First-principles data

compound  symmetry  system  method  remark  formation enthalpy [eV per atom]  lab value
ZrTaSnSe4S2  -  sheet  r2SCAN  doubtful: it includes the strain energy of another functional's geometry  -1.00  -
rock-salt InP  Fm-3m  -  rev-vdW-DF2  doubtful: it includes the strain energy of another functional's geometry  -0.01  InP (F-43m): formation enthalpy -88.7 kJ/mol (298 K)
CaCu$_2$O$_2$  I4$_1$/amd  -  r2SCAN  -  -1.56  -
NbMoN$_2$  P6$_3$/mmc  -  MACE-MPA-0 (machine-learned potential)  -  -0.70  -
zinc-blende SiGe  F-43m  -  WC  doubtful: it includes the strain energy of another functional's geometry  0.02  -
Sn$_2$GeSi$_5$C$_4$  Pm  -  PET-MAD-S 1.6 (machine-learned potential)  -  0.67  -
HfWN$_2$  P-6  -  MACE-MPA-0 (machine-learned potential)  -  -0.84  -
Pt$_4$GeSi$_3$  Pm  -  revTPSS  doubtful: it includes the strain energy of another functional's geometry  -0.63  -
monoclinic ReMoSbS₂  Pm  -  PBE  -  -0.36  -
Ti$_2$SiGe  C2/m  -  LDA  doubtful: it includes the strain energy of another functional's geometry  -0.56  -
SnGeS$_2$Se$_2$  Pm  two-dimensional (2D) nanosheet, 1-layer  vdW-DF-cx  doubtful: it includes the strain energy of another functional's geometry  -0.24  -
BiSb$_3$Sn$_4$O$_{14}$  R-3m  -  BLYP  doubtful: it includes the strain energy of another functional's geometry  -1.28  -
In$_4$GaSb$_5$  Imm2  -  PBE  doubtful: it includes the strain energy of another functional's geometry  -0.11  -
OsCoSb$_4$  P2/m  -  PBEsol  doubtful: it includes the strain energy of another functional's geometry  0.01  -
Sn2STe  Cm  -  r2SCAN  doubtful: it includes the strain energy of another functional's geometry  -0.30  -
Ti$_8$C$_3$N  C222  -  AM05  doubtful: it includes the strain energy of another functional's geometry  -0.89  -
PdPb$_2$  I4/mcm  -  r2SCAN  doubtful: it includes the strain energy of another functional's geometry  -0.24  -
InGa$_4$P$_5$  R3m  -  LDA  doubtful: it includes the strain energy of another functional's geometry  -0.34  -
Cd$_3$InGaGeO$_8$  Cm  -  PBE  doubtful: it includes the strain energy of another functional's geometry  -1.27  -
Ta$_3$VSe$_8$  C2/m  two-dimensional (2D) nanosheet, 1-layer  LDA  doubtful: it includes the strain energy of another functional's geometry  -0.70  -
CdAsTe$_3$  C2/m  -  PBE+D3(BJ)  -  0.01  -
KNiFeAs2  I-4m2  -  PBE  -  -0.36  -
AlGaPAs  Cm  -  rSCAN  doubtful: it includes the strain energy of another functional's geometry  -0.57  -
Si2SnGe  Cm  -  r2SCAN  doubtful: it includes the strain energy of another functional's geometry  0.11  -
W$_2$MoSi$_6$  I4/mmm  -  PBEsol  -  -0.50  -
Al$_2$Cl$_5$F  I4/mmm  -  SevenNet-l3i5 (machine-learned potential)  -  -1.60  -
NbMo  Pm-3m  -  PET-OMat-S (machine-learned potential)  -  -0.09  -
Be$_3$ZnSTe$_2$Se  Cm  -  MACE-MPA-0+D3(BJ) (machine-learned potential)  -  -0.53  -
Rh2CoNiTi3Al  Amm2  -  LDA  doubtful: it includes the strain energy of another functional's geometry  -0.65  -
Li$_3$In  Fm-3m  -  PBE  -  -0.26  -
Na4BrF3  Pm-3m  -  r2SCAN  -  -2.45  -
K3B2TaNb2O12  Amm2  -  PBEsol  -  -2.64  -